{"compound": "magnesium tungsten oxide", "space_group": "P-1", "method": "r2SCAN+U", "electronic dielectric constant": 3.71, "minimum optical phonon frequency at q = 0 [1/cm]": 72, "highest zone-centre phonon wavenumber with the longitudinal-optical (LO) correction [1/cm]": 1038, "lowest polar phonon frequency [1/cm]": 168, "static birefringence": 2.20}
{"compound": "In4GaP5", "space_group": "Cmc21", "method": "hybrid DFT (HSE06)", "V/N [Å^3/atom]": 24.5}
{"compound": "RbDyP2O7", "space_group": "P2_1/c", "method": "DFT (r2SCAN)", "remark": "4f moments left out", "magnetic moment [μB/atom]": 0.00}
{"compound": "ordered CdTe0.5Se0.5", "space_group": "P-4m2", "method": "r2SCAN+rVV10", "calculated minimum direct band gap [eV]": 0.92}
{"compound": "ScW2B4", "space_group": "Immm", "method": "DFT (r2SCAN)", "ρ [g cm⁻³]": 10.83, "E_compound − E_competing phases [meV/atom]": -1, "cohesive energy [eV/atom]": 7.05, "total density of states (TDOS) at EF [per eV per atom]": 0.17}
{"compound": "Cu3Al13O26H10", "space_group": "R-3m", "method": "DFT (r2SCAN)", "formation energy per atom [eV/atom]": -2.42}
{"compound": "SrMg2As2", "space_group": "P-3m1", "method": "HSE06 with spin-orbit coupling where it matters, at 300 K", "hole density-of-states effective mass (HSE06) [m_0]": 0.85}
{"compound": "ThTe2O6", "space_group": "P2_1/c", "system": "temperature: 300", "method": "Boltzmann equation in PET-MAD, on a structure that the potential relaxed and DFT didn't", "MLIP-BTE average phonon linewidth normalized by frequency at 300 K [%]": 21.30}
{"compound": "MgZn4O5", "space_group": "P3m1", "method": "strained cells' stresses (r2SCAN)", "longitudinal modulus used as AMSET input [GPa]": 203}
{"compound": "Sr3GeS2(20-3) slab", "space_group": "C2/m", "method": "r2SCAN+rVV10", "remark": "may be polar", "surface energy [J/m²]": 0.79}
{"compound": "Pd2Cu3", "space_group": "I4/mmm", "method": "DFT (r2SCAN)", "ρ [g cm⁻³]": 10.40, "E_compound − E_competing phases [meV/atom]": 6, "cohesive energy [eV/atom]": 4.09, "total density of states (TDOS) at EF [per eV per atom]": 0.26}
{"compound": "Pb2Bi2Te3Se2", "space_group": "P-3m1", "method": "HSE06+D3", "magnetic moment [μB/atom]": 0.00}